DFT results

| Crystal | Space group | Method | Formation energy from the elements [eV atom⁻¹] |
|---|---|---|---|
| Pd3P2S8 | P-3m1 | vdW-DF-cx | -0.32 |